r2SCAN meta-GGA gives interstitial H in amorphous In-Zn oxide (In:Zn = 1:1) (charge +1, as a hydroxyl whose O is bonded to Zn at 1.90 Å, Zn at 2.03 Å, In at 2.35 Å, with the next O 1.71 Å from H) (remark: a learned potential made the glass; this method's wavenumbers just missed their lab check) a harmonic O-H stretch wavenumber of 2983 cm-1, a O-H bond length of 1.002 Å and a Bader charge of H of 0.63 e.
r2SCAN+rVV10 gives S-substitutional Br in freestanding ML 1T-HfS2 a most stable charge with Fermi level in mid gap of 1 e.
DFT (PBEsol) gives the BCC Mo(110) to CsCl-type ScAl(110) contact (listed from the bottom up, matched at 9:4 surface cells, strained by up to 0.4%, each crystal's close-packed rows turned from the last one's by 19°) (remark: the same calculation in r2SCAN missed its lab check; an idealized interface) a work of adhesion (between the lower Mo and the upper ScAl) of 3.72 J/m².
DFT (PBEsol) predicts that the perovskite polymorph of BaTiO3 ((001) film at +1% biaxial strain, space group Amm2, pseudocubic axes a ≤ b) (remark: not checked against measurements; the cell is polar, so this may be a frozen ferroelectric's response) has an ionic polarization from formal charges of 24.4 μC/cm².
r2SCAN on rescaled PBEsol geometries predicts that cleavage through a sheet of Li on Co sites in the (0001) plane of Co in P63/mmc (4.78 Li per nm² or 1 per 4 primitive cells of the plane, neutral cell, cut between atomic planes 1.98 Å apart) (remark: the same calculation in PBEsol missed its lab check) has a change in the relaxed work of separation per Li atom (its segregation energy from the crystal to the new surface, negative if it embrittles) of -0.90 eV and a relative change in the relaxed work of separation (from the pure crystal's) of -15.5 %.
r2SCAN+rVV10 predicts that a top In atom (originally bonded to 5 O) carrying 3 Cl and 1 py (the surface has 3 H on its O atoms; py = pyridine) on bare bixbyite In2O3(111) (1.78 nm² cell) (remark: a state may be metastable) has a Bader charge of the In atom of 1.77 e, a total Bader charge of the ligands of -1.73 e, an outward displacement of the In atom of 2.64 Å, a length of the In atom's shortest bond to the surface of 2.14 Å and a number of the In atom's remaining bonds to the surface of 1.
r2SCAN+rVV10 gives one manganese atom on an unsupported, defect-free monolayer of 1H-WSe2 (at the transition state for passing through) a distance from the sheet's mid-plane of 1.88 Å, a Bader charge of Mn of 0.70 e, a Hirshfeld moment of Mn of 3.45 μB, a net spin moment of 3 μB, a shortest Mn-Se distance of 2.27 Å and a shortest Mn-W distance of 2.35 Å.
HSE06 on r2SCAN geometries gives an In atom (bonded to 5 O and 1 H; to 5 O without the defect; 2.34 Å from the defect) at an O vacancy holding two H (charge 0; as two H on metals; the missing O was bonded to 3 In; nearest metals In at 2.0 Å, In at 2.1 Å, In at 2.3 Å, In at 2.8 Å and In at 3.3 Å) in amorphous In-Zn oxide (In:Zn = 5:1) (remark: such values missed their lab check, which had only other elements; a learned potential made the glass) a quadrupole coupling C_Q of ¹¹⁵In of 253 MHz.
harmonic transition-state theory on RPBE//rev-vdW-DF2 gives the reaction Al(N(CH3)2)2(Me-amd)* → Al(N(CH3)2)2* + Me-amd* on Al/Co-terminated CoAl(110) (Me-amd: N,N'-dimethylacetamidinate) (remark: the program warned about an electronic state; the reactant is unbound in this method, so this means little) a log10 of the forward rate constant in s⁻¹ (200 °C) of 9.0, a log10 of the forward rate constant in s⁻¹ (300 °C) of 9.6 and a log10 of the forward rate constant in s⁻¹ (400 °C) of 10.1.
harmonic transition-state theory on r2SCAN+rVV10//rev-vdW-DF2 predicts that surface decomposition of SiBr3N(CH3)2* to SiBr2N(CH3)2* + Br* on the Si termination of NbSi2(10-12) (remark: the same calculation in rev-vdW-DF2 missed its lab check on barriers) has a log10 of the forward rate constant in s⁻¹ (200 °C) of 8.6, a log10 of the forward rate constant in s⁻¹ (300 °C) of 9.4, a log10 of the forward rate constant in s⁻¹ (400 °C) of 10.0, a log10 of the backward rate constant in s⁻¹ (300 °C, per site at unit coverages) of -5.5 and a log10 of the reaction probability per collision from the gas (300 °C) of -2.4.
r2SCAN+rVV10 on rescaled r2SCAN geometries gives F trapped at a vacancy of Al in PtAl2 in Fm-3m (F next to 2 Al, one Pt atom moved from its own site to a site of Al) (remark: not checked against measurements; a lower, broken-up form of the interstitial isn't counted) a binding energy of interstitial F to the vacancy (positive if they attract, without zero-point energy) of 1.05 eV and a binding energy of interstitial F to the vacancy (positive if they attract, with zero-point energy from r2SCAN) of 1.06 eV.
r2SCAN meta-GGA gives Cl on Al's site in Al3Zr in I4/mmm (the 4c Al site, D023 structure) (remark: not checked against measurements) a formation energy relative to that of Cl's most stable site (extreme Al-rich limit, where a native defect costs no energy) of 2.32 eV, a formation energy relative to that of Cl's most stable site (extreme Zr-rich limit, where a native defect costs no energy) of 0.19 eV and a formation energy relative to that of Cl's most stable site (chemical potentials midway between their two extremes) of 0.45 eV.
ωB97X-D3(BJ) predicts that gaseous SeO2Cl2 (name: dichlorodioxoselenium) has a Se-O distance (center to ligand) of 1.582 Å, a Se-Cl distance (center to ligand) of 2.130 Å, a Cl-Se-Cl angle of 99 degrees, a Cl-Se-O angle of 108 degrees and a O-Se-O angle of 123 degrees.
transition-state theory on CCSD(T)//PBE0-D3(BJ) predicts that the gas-phase reaction Si(nPr)(OMe)3 + NH3 → Si(nPr)(NH2)(OMe)2 + MeOH (remark: not checked against measurements; the barrier from the reactants' complex may be much higher) has a log10 of the rate per molecule in s⁻¹ under 100 Pa of the co-reactant (200 °C) of -12.9, a log10 of the rate per molecule in s⁻¹ under 100 Pa of the co-reactant (300 °C) of -10.3 and a log10 of the rate per molecule in s⁻¹ under 100 Pa of the co-reactant (400 °C) of -8.5.
PBE0-D3(BJ)//ωB97X-D3(BJ) gives the gas-phase dissociative ionization e⁻ + Hmmp → mmp⁺ (rearranged) + H + 2 e⁻ (parent molecule: 1-methoxy-2-methyl-2-propanol, mmp: 1-methoxy-2-methyl-2-propoxyl radical) a thermochemical threshold energy at 0 K of 9.87 eV.
r2SCAN meta-GGA gives an In atom (neighbours O at 2.15, 2.21, 2.22, 2.34 and 2.48 Å; H at 1.86 Å; nearest metal Zn at 3.12 Å; 1.86 Å from the defect) at an O vacancy holding one H (charge +1; as H on metal; the missing O was bonded to 3 In and 1 Zn; nearest metals In at 2.0 Å, In at 2.2 Å, Zn at 2.2 Å, In at 2.7 Å and In at 3.5 Å) in amorphous In-Ga-Zn-O (In:Ga:Zn = 5:1:3) (remark: not checked against measurements; a learned potential made the glass; without the cell's charged background, about 0.2 eV higher per unit of positive charge; with the core hole its sign may differ) an initial-state In 1s binding-energy shift (relative to its element's mean in the defect-free film) of 0.62 eV and an initial-state In 1s binding-energy shift (relative to the same atom without the defect) of 0.28 eV.
PBEsol ΔSCF on r2SCAN+rVV10 geometries predicts that an F atom (bonded to C) of intact adsorbed CF on bare (111)-oriented rhodium surface (coverage 1.01 per nm²) (remark: not checked against measurements) has a core-level F 1s binding-energy shift (relative to F bonded to H in gaseous HF, after adding the adsorbate-free surface's work function) of -3.21 eV.
LDA on r2SCAN+rVV10 geometries predicts that wurtzite AlN with Y replacing Al at the 180° domain wall on (10-10) (the zigzag inversion boundary IDB*, at -2% biaxial strain across the polar axis, charge 0, one defect per 92 Å² of wall) (remark: not checked against measurements) has a binding energy to the wall (positive if they attract) of 0.041 eV and a size of its energy difference between the two domains of 0.000 eV.
rev-vdW-DF2 predicts that interstitial vanadium inside the layer in free-standing monolayer 2H-WS2 (remark: the same atoms are lower as another defect; not checked against measurements) has a formation energy when neutral (from bcc V) of 4.42 eV.
r2SCAN meta-GGA gives the coincidence interface of Rh(111) with N-terminated TiN(111) (matched at 16:13 surface cells, rotated by 13.9°, TiN strained by -0.4% and -0.4%) (remark: an idealized interface) a shortest Rh-N distance across the interface of 1.98 Å and a shortest Rh-Ti distance across the interface of 2.86 Å.
LAK on r2SCAN geometries predicts that an O atom (bonded to 1 Ga and 2 Zn; 3.78 Å from the defect) at interstitial H (charge -1; as H on metal; nearest metals Zn at 1.7 Å, Zn at 1.9 Å, Zn at 2.1 Å, Ga at 2.7 Å and Zn at 2.7 Å) in a-InGaZnO4 (low density, 5.53 g/cc) (remark: such values missed their lab check; a learned potential made the glass; usually not the lowest form at this charge; the sign means little, as η is near 1) has a quadrupole coupling C_Q of ¹⁷O of -3.92 MHz.
transition-state theory on optB88-vdW//r2SCAN+rVV10 predicts that the reaction Mo(CO)6 → Mo(CO)5* + CO* at a full inhibitor layer of 1,3-dimethylimidazol-2-ylidene (bound by IMe → C5H7N2* + ½ H2; 2.6 per nm²), less one molecule per cell, on Mo (110), bare (1.54 nm² cell, gas at 10 Pa) (remark: not checked against measurements; from a constrained structure, not a true saddle; with estimated vibrations) has a log10 of the reverse rate constant in s⁻¹ (250 °C) of 9.5 and a log10 of the reaction probability per collision (250 °C) of 0.0.
HISS gives the N_O defect in a-In-Ga-Zn-O with a cation ratio of In:Ga:Zn = 2:1:3 (at an O site originally bonded to In at 2.10 Å, In at 2.10 Å, Zn at 2.17 Å, In at 2.26 Å) (remark: a learned potential made the glass; not checked against measurements, and a related check on crystals missed; one site in one model) a reaction energy of filling the O vacancy (negative if favourable) (from ½N2, charge 0 when empty and -1 when filled, Fermi level at the conduction band minimum) of 0.00 eV and a reaction energy of filling the O vacancy (negative if favourable) (from ½N2, charge +2 when empty and -1 when filled, Fermi level at the conduction band minimum) of 0.36 eV.
r2SCAN+rVV10//rev-vdW-DF2 predicts that SiClOH surface species on an MoSi2(112) slab (tetragonal, Si-terminated) (remark: the same calculation in rev-vdW-DF2 missed its lab check) has a formation energy (against H2O(g), SiH4(g), HCl(g) and H2(g)) of -2.38 eV.
r2SCAN-D4//ωB97X-D3(BJ) predicts that the gas-phase dissociative ionization e⁻ + InH(OMe) → In(OMe)⁺ + H + 2 e⁻ (remark: not checked against measurements) has a thermochemical threshold energy at 0 K of 9.25 eV.
r2SCAN+rVV10//rev-vdW-DF2 predicts that Al(C2H5)3* → Al(C2H5)2* + C2H5* on Al-terminated θ-CuAl2(001) with 8.2 preadsorbed Cl atoms per nm² (1.46 nm² cell) (remark: the same calculation in rev-vdW-DF2 missed its lab check on clean surfaces' barriers; the surface itself rearranges) has an activation barrier from the adsorbed reactant of 0.71 eV.
ωB97M-V//r2SCAN+rVV10 gives the reaction O-H* + Hf(MeCp)2Me2 → O-Hf(MeCp)2Me* + CH4 (Hf(MeCp)2Me2 = dimethylbis(methylcyclopentadienyl)hafnium) on non-crystalline TiO2 with 4.1 surface OH groups per square nanometer (1.46 nm² cell) (remark: r2SCAN+rVV10 missed its lab check on barriers; one patch of a glass that a learned potential made) an activation barrier (from the adsorbed state) of 0.46 eV and a transition-state energy (relative to the separated reactants) of -0.85 eV.
PBEsol on HSE06 geometries gives the (B(Si)–V(C)) defect complex in 4H-silicon carbide (4H polytype, charge 0, spin 1/2, on the hexagonal site of C and the quasi-cubic site of Si, about Cs symmetry, nucleus: Si with 4 C at 1.88 Å, 3.04 Å from the atom with the most spin) a net spin on the atom (in its Voronoi cell) of 0.019 electrons.
r2SCAN+rVV10//rev-vdW-DF2 predicts that N(CH3)2 loss from surface-bound Al(N(CH3)2), with both fragments remaining adsorbed, on Al/Ni-terminated NiAl(110) (remark: the same calculation in rev-vdW-DF2 missed its lab check; the saddle has no imaginary mode on a rigid slab) has an activation barrier from the adsorbed reactant of 1.51 eV.
HSE06 hybrid DFT gives interstitial O in amorphous In-Ga-Zn oxide (In:Ga:Zn = 1:3:2) (at a site where it rests at charge 0 as a peroxide ion, with O bonded to Ga at 1.87 Å, Zn at 2.05 Å, and O bonded to Zn at 2.07 Å, In at 2.14 Å) (remark: a learned potential made the glass; not checked against measurements, and a related check on crystals missed; one site in one model) a transition level above valence band (0/-2) of 1.75 eV.
r2SCAN+rVV10 predicts that tetragonal (P42/nmc) ZrO2 with Cd on 9.38% of the cation sites and compensating vacancies on 4.69% of the O sites (stress-free, one quasi-random Zr29Cd3O61 cell) (remark: the tetragonal cell is distorted, and is tetragonal only on average) has a density of 6.113 g/cm³ and an effective polar phonon frequency of 256 cm-1.
r2SCAN + one-dimensional multiphonon theory with HSE06 coupling predicts that Ir on Ga's site in CuAu-I ordered InGaAs2 in P-4m2 (net spin 0 μB at charge +2 and 1 μB at charge +1) (remark: one charge would lose its carrier to a band; from an extrapolated curve; other routes probably dominate; such values missed their lab check badly, and real capture can be far faster) has a direct multiphonon capture cross-section at 300 K (electron capture at charge +2) of 5.5e-18 cm².